DFT results

- InGaZnO4 with an amorphous structure, O atom (neighbours Zn at 1.96 Å (which has 4 O), In at 2.10 Å (6 O), In at 2.11 Å (6 O), Zn at 2.25 Å (5 O)), defect-free, quenched sample 8, 1 eV broadening, energy scale calibrated to ZnO's measured peak: r2SCAN with half a core hole (remark: such values missed their lab check; a learned potential made the glass) O K-edge absorption onset at a cross section of 0.25 Mb 531.39 eV, centroid energy of the O K-edge absorption spectrum between 528 and 548 eV 538.95 eV, O K-edge NEXAFS peak position (1st of 4) 533.5 eV, energy of the 2nd of 4 maxima in the oxygen K-edge X-ray absorption spectrum 538.6 eV, E_peak (O K-edge absorption, peak 3 of 4) 541.7 eV, O K-edge NEXAFS peak position (4th of 4) 545.8 eV
- amorphous 5:1:6 indium-gallium-zinc oxide, O atom (neighbours Zn at 1.96 Å (which has 4 O), Zn at 2.02 Å (4 O), In at 2.09 Å (4 O), Zn at 2.10 Å (4 O); 2.3 Å from the defect) at an O vacancy (charge 0; the missing O was bonded to 2 In and 2 Zn; nearest metals Zn at 2.1 Å, In at 2.3 Å, Zn at 2.3 Å, In at 2.5 Å and Zn at 2.9 Å), 1 eV broadening, energy scale calibrated to ZnO's measured peak: r2SCAN with half a core hole (remark: such values missed their lab check; a learned potential made the glass; it may ionize in a larger cell) O K-edge absorption onset at a cross section of 0.25 Mb 530.81 eV, centroid energy of the O K-edge absorption spectrum between 528 and 548 eV 538.49 eV, O K-edge NEXAFS peak position (1st of 3) 534.1 eV, energy of the 2nd of 3 maxima in the oxygen K-edge X-ray absorption spectrum 538.0 eV, E_peak (O K-edge absorption, peak 3 of 3) 542.7 eV
- amorphous 1:1:4 indium-gallium-zinc oxide, O atom (of those within 4 Å) whose 1s level changes most at an O vacancy (charge 0): r2SCAN with a full core hole (remark: such values missed their lab check; a learned potential made the glass; some sites may ionize in a larger cell; some sites include a lasting rearrangement of the glass) onset energy E_onset of the O K absorption edge at 0.25 Mb (average of 16 site values, 1 eV broadening, calibrated against the measured ZnO peak) 531.88 eV, lowest site-resolved O K-edge NEXAFS onset (16 sites, threshold of 0.25 Mb, spectra broadened by 1 eV and calibrated to the experimental peak of ZnO) 531.25 eV, O K-edge XANES onset energy (maximum across 16 sites, 0.25 Mb cross-section criterion, 1 eV broadening, energy scale aligned with the measured ZnO peak) 532.56 eV, O K-edge onset std. dev. (1σ, 16 sites) 0.40 eV, average O K-edge XAS onset for the 4 atoms with 1 Ga and 3 Zn nearest neighbors (σ_abs = 0.25 Mb, 1 eV broadening, calibrated against the measured peak of ZnO) 532.31 eV, site-averaged O K-edge XANES onset energy (4 sites with 4 Zn nearest neighbors, 0.25 Mb cross-section criterion, 1 eV broadening, energy scale aligned with the measured ZnO peak) 531.84 eV
- amorphous 3:1:1 indium-gallium-zinc oxide, O atom (neighbours Ga at 1.88 Å (which has 4 O), In at 2.17 Å (6 O), In at 2.24 Å (6 O), In at 2.38 Å (5 O)), defect-free, quenched sample 1, 1 eV broadening, energy scale calibrated to ZnO's measured peak: r2SCAN with a full core hole (remark: such values missed their lab check; a learned potential made the glass) O K-edge absorption onset at a cross section of 0.25 Mb 532.28 eV, centroid energy of the O K-edge absorption spectrum between 528 and 548 eV 538.20 eV, O K-edge NEXAFS peak position (1st of 3) 533.8 eV, energy of the 2nd of 3 maxima in the oxygen K-edge X-ray absorption spectrum 536.6 eV, E_peak (O K-edge absorption, peak 3 of 3) 539.7 eV
- a-In-Ga-O (cation ratio In:Ga = 3:1), O atom (of a hydroxyl; neighbours Ga at 1.91 Å (which has 4 O), In at 2.22 Å (6 O), In at 2.27 Å (6 O); H at 0.994 Å; 0.99 Å from the defect) at interstitial H (charge +1; as a hydroxyl; nearest metals Ga at 2.3 Å, In at 2.6 Å, In at 2.8 Å, In at 3.0 Å and In at 3.0 Å), 1 eV broadening, energy scale calibrated to ZnO's measured peak: r2SCAN with half a core hole (remark: such values missed their lab check; a learned potential made the glass) O K-edge absorption onset at a cross section of 0.25 Mb 533.79 eV, centroid energy of the O K-edge absorption spectrum between 528 and 548 eV 540.51 eV, oxygen K-shell absorption peak energy Ep (only peak) 540.2 eV
- amorphous In-Ga-Zn oxide (In:Ga:Zn = 4:2:3), O atom (neighbours Ga at 1.82 Å (which has 4 O), Zn at 1.99 Å (5 O), In at 2.08 Å (6 O); 3.38 Å from the defect) at an O vacancy (charge 0; the missing O was bonded to 1 In and 2 Ga; nearest metals Ga at 1.5 Å, In at 1.7 Å, Ga at 2.9 Å, In at 3.0 Å and Zn at 3.2 Å), 1 eV broadening, energy scale calibrated to ZnO's measured peak: r2SCAN with a full core hole (remark: such values missed their lab check; a learned potential made the glass) O K-edge absorption onset at a cross section of 0.25 Mb 531.92 eV, centroid energy of the O K-edge absorption spectrum between 528 and 548 eV 538.72 eV, O K-edge NEXAFS peak position (1st of 3) 533.8 eV, energy of the 2nd of 3 maxima in the oxygen K-edge X-ray absorption spectrum 538.5 eV, E_peak (O K-edge absorption, peak 3 of 3) 540.8 eV
- amorphous 2:2:1 indium-gallium-zinc oxide, O atom (neighbours Ga at 1.87 Å (which has 5 O), Zn at 1.94 Å (4 O), In at 2.19 Å (6 O)), defect-free, quenched sample 4, 1 eV broadening, energy scale calibrated to ZnO's measured peak: LAK with a full core hole on r2SCAN geometries (remark: such values missed their lab check; a learned potential made the glass) O K-edge absorption onset at a cross section of 0.25 Mb 531.49 eV, centroid energy of the O K-edge absorption spectrum between 528 and 548 eV 538.29 eV, O K-edge NEXAFS peak position (1st of 2) 534.3 eV, energy of the 2nd of 2 maxima in the oxygen K-edge X-ray absorption spectrum 538.9 eV
- amorphous 5:1:3 indium-gallium-zinc oxide, O atom (neighbours In at 2.10 Å (which has 5 O), In at 2.12 Å (6 O), Zn at 2.13 Å (5 O), In at 2.14 Å (6 O)), defect-free, quenched sample 4, 1 eV broadening, energy scale calibrated to ZnO's measured peak: LAK with a full core hole on r2SCAN geometries (remark: such values missed their lab check; a learned potential made the glass) O K-edge absorption onset at a cross section of 0.25 Mb 531.49 eV, centroid energy of the O K-edge absorption spectrum between 528 and 548 eV 538.23 eV, O K-edge NEXAFS peak position (1st of 2) 533.9 eV, energy of the 2nd of 2 maxima in the oxygen K-edge X-ray absorption spectrum 539.9 eV
- amorphous 1:2:1 indium-gallium-zinc oxide, O atom (of a hydroxyl; neighbours In at 2.12 Å (which has 6 O), In at 2.31 Å (6 O); H at 0.967 Å; 0.97 Å from the defect) at interstitial H (charge +1; as a hydroxyl; nearest metals In at 2.7 Å, Ga at 2.9 Å, In at 2.9 Å, Ga at 3.2 Å and Ga at 3.3 Å), 1 eV broadening, energy scale calibrated to ZnO's measured peak: r2SCAN with half a core hole (remark: such values missed their lab check; a learned potential made the glass; includes a lasting rearrangement of the glass) O K-edge absorption onset at a cross section of 0.25 Mb 533.15 eV, centroid energy of the O K-edge absorption spectrum between 528 and 548 eV 539.66 eV, O K-edge NEXAFS peak position (1st of 5) 534.6 eV, energy of the 2nd of 5 maxima in the oxygen K-edge X-ray absorption spectrum 536.6 eV, E_peak (O K-edge absorption, peak 3 of 5) 537.9 eV, O K-edge NEXAFS peak position (4th of 5) 541.0 eV
- a-In-Zn-O (cation ratio In:Zn = 1:1), O atom (neighbours Zn at 1.93 Å (which has 5 O), In at 2.12 Å (6 O), In at 2.15 Å (6 O), In at 2.27 Å (6 O)), defect-free, quenched sample 3, 1 eV broadening, energy scale calibrated to ZnO's measured peak: r2SCAN with half a core hole (remark: such values missed their lab check; a learned potential made the glass) O K-edge absorption onset at a cross section of 0.25 Mb 531.89 eV, centroid energy of the O K-edge absorption spectrum between 528 and 548 eV 538.70 eV, O K-edge NEXAFS peak position (1st of 3) 533.7 eV, energy of the 2nd of 3 maxima in the oxygen K-edge X-ray absorption spectrum 537.8 eV, E_peak (O K-edge absorption, peak 3 of 3) 541.1 eV
- a-In-Ga-O (cation ratio In:Ga = 1:1), O atom (neighbours Ga at 1.88 Å (which has 4 O), In at 2.21 Å (6 O), In at 2.22 Å (6 O), In at 2.36 Å (6 O)), defect-free, quenched sample 3, 1 eV broadening, energy scale calibrated to ZnO's measured peak: LAK with a full core hole on r2SCAN geometries (remark: such values missed their lab check; a learned potential made the glass) O K-edge absorption onset at a cross section of 0.25 Mb 532.52 eV, centroid energy of the O K-edge absorption spectrum between 528 and 548 eV 537.95 eV, O K-edge NEXAFS peak position (1st of 2) 534.5 eV, energy of the 2nd of 2 maxima in the oxygen K-edge X-ray absorption spectrum 537.0 eV
- amorphous 10:1:1 indium-gallium-zinc oxide, O atom (of a hydroxyl; neighbours In at 2.13 Å (which has 6 O), In at 2.25 Å (6 O), In at 2.34 Å (6 O); H at 1.008 Å; 1.01 Å from the defect) at interstitial H (charge +1; as a hydroxyl; nearest metals Zn at 2.2 Å, In at 2.6 Å, In at 2.7 Å, In at 2.8 Å and In at 2.9 Å), 1 eV broadening, energy scale calibrated to ZnO's measured peak: r2SCAN with half a core hole (remark: such values missed their lab check; a learned potential made the glass) O K-edge absorption onset at a cross section of 0.25 Mb 533.12 eV, centroid energy of the O K-edge absorption spectrum between 528 and 548 eV 540.12 eV, O K-edge NEXAFS peak position (1st of 2) 534.8 eV, energy of the 2nd of 2 maxima in the oxygen K-edge X-ray absorption spectrum 541.7 eV
- amorphous 1:3:2 indium-gallium-zinc oxide, O atom (neighbours Ga at 1.85 Å (which has 4 O), Ga at 1.88 Å (4 O), In at 2.12 Å (5 O); 2.57 Å from the defect) at an O vacancy (charge 0; the missing O was bonded to 1 In, 1 Ga and 1 Zn; nearest metals Zn at 1.5 Å, Ga at 1.6 Å, In at 2.5 Å, Ga at 3.1 Å and Ga at 3.1 Å), 1 eV broadening, energy scale calibrated to ZnO's measured peak: r2SCAN with half a core hole (remark: such values missed their lab check; a learned potential made the glass) O K-edge absorption onset at a cross section of 0.25 Mb 531.81 eV, centroid energy of the O K-edge absorption spectrum between 528 and 548 eV 538.94 eV, O K-edge NEXAFS peak position (1st of 3) 535.0 eV, energy of the 2nd of 3 maxima in the oxygen K-edge X-ray absorption spectrum 538.3 eV, E_peak (O K-edge absorption, peak 3 of 3) 546.9 eV
- amorphous 2:1:2 indium-gallium-zinc oxide, O atom (neighbours In at 2.14 Å (which has 5 O), In at 2.15 Å (6 O), In at 2.18 Å (6 O), Ga at 2.28 Å (5 O)), defect-free, quenched sample 4, 1 eV broadening, energy scale calibrated to ZnO's measured peak: r2SCAN with a full core hole (remark: such values missed their lab check; a learned potential made the glass) O K-edge absorption onset at a cross section of 0.25 Mb 531.73 eV, centroid energy of the O K-edge absorption spectrum between 528 and 548 eV 538.03 eV, O K-edge NEXAFS peak position (1st of 4) 533.2 eV, energy of the 2nd of 4 maxima in the oxygen K-edge X-ray absorption spectrum 536.0 eV, E_peak (O K-edge absorption, peak 3 of 4) 539.4 eV, O K-edge NEXAFS peak position (4th of 4) 546.1 eV
- amorphous 4:1:1 indium-gallium-zinc oxide, O atom (neighbours In at 2.03 Å (which has 4 O), In at 2.14 Å (4 O), In at 2.17 Å (6 O); 2.0 Å from the defect) at an O vacancy (charge +2; the missing O was bonded to 4 In; nearest metals In at 2.2 Å, In at 2.2 Å, In at 2.7 Å, In at 3.4 Å and In at 3.7 Å), 1 eV broadening, energy scale calibrated to ZnO's measured peak: r2SCAN with half a core hole (remark: such values missed their lab check; a learned potential made the glass; includes a lasting rearrangement of the glass) O K-edge absorption onset at a cross section of 0.25 Mb 530.98 eV, centroid energy of the O K-edge absorption spectrum between 528 and 548 eV 538.04 eV, O K-edge NEXAFS peak position (1st of 2) 533.3 eV, energy of the 2nd of 2 maxima in the oxygen K-edge X-ray absorption spectrum 540.5 eV
- amorphous In-Zn oxide (In:Zn = 1:3), O atom (of those within 4 Å) whose 1s level changes most at an O vacancy (charge 0): r2SCAN with a full core hole (remark: such values missed their lab check; a learned potential made the glass; most sites may ionize in a larger cell; some sites aren't minima in HSE06; some sites include a lasting rearrangement of the glass) site-averaged O K-edge XANES onset energy (3 sites with 4 Zn nearest neighbors, 0.25 Mb cross-section criterion, 1 eV broadening, energy scale aligned with the measured ZnO peak) 532.00 eV, centroid of the O K-edge X-ray absorption spectrum between 528 and 548 eV, broadened by 1 eV, aligned to the experimental peak of ZnO and averaged over 16 sites 538.42 eV, normalized first moment of the O K-edge XAS over 528–548 eV (1 eV broadening, energy axis aligned to the experimental ZnO peak, lowest of 16 sites) 537.89 eV, centre of gravity of the oxygen K-edge X-ray absorption from 528 to 548 eV, with 1 eV broadening and the energy scale set by the measured ZnO peak, largest of 16 site values 538.90 eV, 1σ spread of the O K-edge absorption centroid over 16 sites 0.30 eV, average centre of mass of the K-edge X-ray absorption spectra of the 3 oxygen atoms bound to 3 In and 1 Zn, taken between 528 and 548 eV with 1 eV broadening on an energy axis calibrated to the measured ZnO peak 538.16 eV